{"formula": "LiZn2SbSe4", "sg": "I-42m", "xc": "LDA", "remark": "doubtful: it includes the strain energy of another functional's geometry", "formation energy per atom [eV/atom]": -0.51}
{"formula": "SnGePb6", "sg": "Pmm2", "case": "at 0.5 GPa", "xc": "r²SCAN", "calculated VBM–CBM gap [eV]": 0.00}
{"formula": "Au2CdGeS4", "sg": "Pmn21", "case": "ε_biax = -1.6% in the (100) plane", "xc": "PBEsol", "remark": "doubtful", "harmonic mean of the directional hole effective masses [mₑ]": 0.704}
{"formula": "Sc2Ir3Pb2", "sg": "R3m", "xc": "r2SCAN+SOC", "electronic density of states near the Fermi level (within about 0.2 eV) [states/eV per atom]": 0.342}
{"formula": "Ag2CdZn3Ga2S8", "sg": "P1", "case": "8 GPa", "xc": "HSE06", "cell volume per atom [Å^3/atom]": 19.5}
{"formula": "MgZn2SSe2", "sg": "Cmc21", "xc": "PBEsol", "cell volume per atom [Å^3/atom]": 22.5}
{"formula": "MgV3N", "sg": "Pm-3m", "xc": "MS0", "cell volume per atom [Å^3/atom]": 12.9}
{"formula": "K3Na2AuO2Te", "sg": "P-4m2", "xc": "r2SCAN+D3(BJ)-ATM", "remark": "without LO-TO splitting", "highest-frequency Γ mode without LO–TO splitting [cm^-1]": 609}
{"formula": "Ta3Co4Ge2Si2", "sg": "Immm", "xc": "r2SCAN+rVV10", "electronic density of states near the Fermi level (within about 0.4 eV) [states/eV per atom]": 0.466}
{"formula": "Co2NiCu4", "sg": "P1", "case": "fixed Co2PtCu4 cell", "xc": "r²SCAN", "electronic density of states near the Fermi level (within about 0.2 eV) [states/eV per atom]": 0.609, "DOS spin polarization near EF [%]": -49.26, "max. atomic spin moment ms [μB]": 1.967}
{"formula": "In2Ga5P7", "sg": "R3m", "case": "+4.5% uniaxial strain along [0001], other dimensions held", "xc": "HSE06", "calculated VBM–CBM gap [eV]": 1.34}
{"formula": "Ag2HgSiOTe3", "sg": "Cm", "xc": "mBJ", "effective mass of electrons [mₑ]": 0.21}